Simulation summary

crystal & space group & case & method & remark & result \\
\hline
intermetallic Y$_{2}$CoZn & Fm$\bar{3}$m, #225 & neutral Zn-on-Y antisite defect ($\mathrm{Zn_{Y}}$), 32-atom supercell & r²SCAN & - & density of states within about 0.4 eV of the Fermi level 0.628 states/eV per atom; spin polarisation near the Fermi level -1.34 %; net spin moment of the cell 5.256 μB; largest spin moment on one atom 1.578 μB \\
Hf4ZrCN4 & I4mm & S substituting for N (site 1 of 4), 1 in 20 & r²SCAN & - & density of states within about 0.4 eV of the Fermi level 0.260 states/eV per atom \\
silver indium telluride AgInTe$_{2}$ & I$\bar{4}$2d, #122 & Cd on the In site ($\mathrm{Cd_{In}}$), 1 in every 8 substituted & HSE & doubtful: it includes the strain energy of another functional's geometry & substitution energy 0.8 eV \\
HfZr$_{3}$S$_{4}$Se$_{4}$ & P3m1, #156 & - & LDA & - & calculated widest gap near the Fermi level 0.483 eV; calculated gap between filled and empty levels 0.483 eV \\
intermetallic YRhPdIn & F$\bar{4}$3m, #216 & (110) slab, 9.4 Å thin film & r²SCAN & - & mean distance to the nearest neighbour 2.771 Å; distance between the film's outermost nuclei 7.273 Å; shortest distance between two atoms 2.680 Å \\
LaCoGeN & P4/nmm, #129 & (100) slab, 3.8 Å thin film & r2SCAN+rVV10 & - & work function 3.0 eV \\
intermetallic Sc$_{4}$HfAl$_{2}$ & R$\bar{3}$m, #166 & - & GGA-PBEsol & - & bulk modulus 72 GPa \\
barium platinum germanide BaPtGe$_{3}$ & I4mm, #107 & - & r²SCAN & - & energy of formation -0.7 eV per atom \\